First-principles data

Sc2BiAlO6 in R3, No. 146 by SevenNet-0 (machine-learned potential) => volume 12 Å³ per atom
SnPtS2Te2 in Cm, No. 8 by PET-MAD-S 1.6 (machine-learned potential) => bulk modulus 38 GPa
GaBNP in P-6m2, +2.4% biaxial strain in the (0001) plane, other dimensions held by PBE+D3(BJ) => theoretical smallest direct gap 0.506 eV
TaMoS3Se in P-3m1, No. 164, +1.2% uniaxial strain along [11-20] by PBE+D3(BJ) => mean transverse strain -0.244 %
InGa3As4 in P-43m by GFN1-xTB (tight binding) => shear modulus (Hill average) 23.73 GPa, Young's modulus (Hill average) 63.01 GPa, elastic constant C11 83.81 GPa, elastic constant C12 49.57 GPa, elastic constant C44 29.53 GPa, Poisson's ratio (Hill average) 0.328
InBAsSb in R3m, No. 160 by DFT-LDA => shear modulus (Hill average) 44.08 GPa, Young's modulus (Hill average) 110.2 GPa, elastic constant C11 130.4 GPa, elastic constant C12 38.96 GPa, elastic constant C13 37.09 GPa
Ga2BP2Sb in P3m1 by GGA-PBE (remark: without LO-TO splitting) => top optical phonon 545 cm⁻¹
VW2CN2 in Amm2 by GGA-PBEsol => density of states within about 0.2 eV of the Fermi level 0.341 states/eV per atom
NbWSSe3 in P3m1, +3% biaxial strain in the (0001) plane, other dimensions held by optB86b-vdW => theoretical band gap 0.0 eV
InGaAl3N5 in R3m by MACE-MPA-0 (machine-learned potential) => volume 12 Å³ per atom
SnWO5 in Pmc21, No. 26, +1% uniaxial strain along [001] by HSE06@PBE => theoretical band gap 3.4 eV
Cs2Li2SiO4 in P-1, No. 2, -3.6% biaxial strain in the (100) plane by HSE06@PBE => theoretical band gap 5.8 eV
β-cobalt metal by DFT-LDA => net moment 1.5 μB per atom [experimental value: saturation moment per atom 1.7 μB (fcc, approximate value)]
TaReS2Te2 in Imm2, No. 44, -1.5% biaxial strain in the (010) plane by r²SCAN => volume 23 Å³ per atom
FePb2TaO6 in Fm-3m, No. 225 by PET-OMat-S (machine-learned potential) (remark: not the ground state) => volume 13 Å³ per atom
ordered In0.5Al0.5As in Pmn21, No. 31 by SevenNet-l3i5+D3(BJ) (machine-learned potential) => volume 26 Å³ per atom